Calculated properties

DFT (LDA) gives A15 Mo3Ge in Pm-3n a D(E) averaged from about 0.4 eV below to about 0.4 eV above E$_F$ of 0.518 states/eV per atom.
HISS predicts that a nanosheet of TeSe$_2$ in C2, no. 5 (layer count 5) has an ionization potential (IP) of 5.76 eV.
DFT (r2SCAN) gives Cl substituting for Se in chalcopyrite CuBSe2 in I-42d (1 in 16) a ΔE$_{sub}$ of 0.87 eV.
DFT (LDA) predicts that Ag substituting for Pt (next to 3 Al and 6 Hf) in HfPtAl in P-62m (1 in 9) has a D(E) averaged from about 0.4 eV below to about 0.4 eV above E$_F$ of 0.396 states/eV per atom.
DFT (r2SCAN) predicts that a gold atom occupying a zinc lattice site in LaZnSi in P$\bar{6}$m2, no. 187 (1 out of 8) has a ΔE$_{sub}$ of -0.56 eV.
LDA+U gives the (010) surface of K2VCl3F in Immm (9.8 Å film) (remark: not the ground state) an ionization potential (IP) of 3.79 eV.
DFT (PBEsol) predicts that Sc$_3$SiN in P4/mbm, no. 127 has a bulk modulus K of 126 GPa.
PBEsol+D3(BJ) gives GaAl$_2$Te$_3$ in C2/m, no. 12 a cell volume per atom of 28.3 Å^3/atom.
HSEsol gives the (110) surface of HfTiGe4 in C2/m (11.8 Å film) a vacuum work function of 4.40 eV.
PBEsol+DMFT gives a vanadium atom occupying a tantalum lattice site in ZrTaS$_2$Te$_2$ in P3m1, no. 156 (1 out of 4) a largest local d moment surviving at long times in the paramagnet of 2.734 μ_B and a highest instantaneous on-site magnetic moment of the d electrons of 2.988 μ_B.
DFT (PBEsol) predicts that the (001) surface of SrCa4Ag2 in P21/m (8.2 Å film) has a calculated band gap of 0.00 eV.
DFT (r2SCAN) predicts that NbRhP in Pnma has a D(E) averaged from about 0.4 eV below to about 0.4 eV above E$_F$ of 0.582 states/eV per atom, an isotropic shear modulus μ (Hill approximation) of 89.68 GPa, an aggregate Young's modulus Y (VRH) of 239.9 GPa, a Poisson's ratio ν$_H$ in the Hill approximation of 0.338, a polycrystalline longitudinal sound velocity of 6.429 km/s and a polycrystalline transverse sound velocity of 3.183 km/s.
HISS predicts that a (10-10) film of Cs2CaCdI6 (about 7 Å thick, with Br for the outermost I) has a calculated E$_g$ (direct) of 4.271 eV.
hybrid DFT (HSE06) predicts that the (11-20) surface of CsAcS2 in R-3m (6.6 Å film) has a calculated band gap of 2.55 eV.
DFT (r2SCAN) predicts that RaAl$_2$Te$_4$ in I422, no. 97 has an a-axis length of 8.850 Å and a length of lattice vector c of 6.729 Å.
DFT (PBEsol) gives GeCu$_2$O$_4$ in Fddd, no. 70 (remark: not the ground state) an a-axis length of 7.849 Å, a unit-cell edge length b of 7.850 Å and a length of lattice vector c of 9.959 Å.